## H adatom on Ru(10$\bar{1}$5) precovered with 8.9 H atoms per nm², periodic surface cell of 1.69 square nanometres
rev-vdW-DF2 results
remark: this method missed its lab check on clean surfaces; the clean surface's cell may differ in width
change in adsorption energy from the clean surface (positive if weaker): 0.16 eV

## atomic I adsorbed on Co/Si-terminated CoSi(100) precovered with 1.9 (Cp) per nm², periodic surface cell of 1.56 square nanometres
RPBE//rev-vdW-DF2 results
remark: the same calculation in rev-vdW-DF2 missed its lab check on clean surfaces; the clean surface's cell may differ in width
change in adsorption energy from the clean surface (positive if weaker): -0.04 eV

## MoO$_2$Br$_2$ on NH-precovered Mo(321) (12.6 NH/nm²), periodic surface cell of 1.11 square nanometres
optB88-vdW//rev-vdW-DF2 results
remark: the same calculation in rev-vdW-DF2 missed its lab check on clean surfaces; it may split as it lands; a ligand has nearly left the adsorbed molecule; an adsorbed state may be short-lived
change in adsorption energy from the clean surface (positive if weaker): 2.70 eV

## Ir(EtCp)(CO)2 adsorbed on Ir(111) precovered with 7.4 O per nm², 1.61 nm² cell
RPBE//rev-vdW-DF2 results
remark: the same calculation in rev-vdW-DF2 missed its lab check on clean surfaces; an adsorbate's ring lies on the surface, and has nearly left its metal
change in adsorption energy from the clean surface (positive if weaker): 1.73 eV

## MoF$_5$* on Mo$_3$Si(110) (Si-terminated) with 14.8 H per nm² pre-adsorbed, periodic surface cell of 1.35 square nanometres
r²SCAN+rVV10//rev-vdW-DF2 results
remark: the same calculation in rev-vdW-DF2 missed its lab check on clean surfaces; the layer rearranges into a higher form than its reference, and a lower one may exist; it may split as it lands; an adsorbed state may be short-lived
change in adsorption energy from the clean surface (positive if weaker): -0.05 eV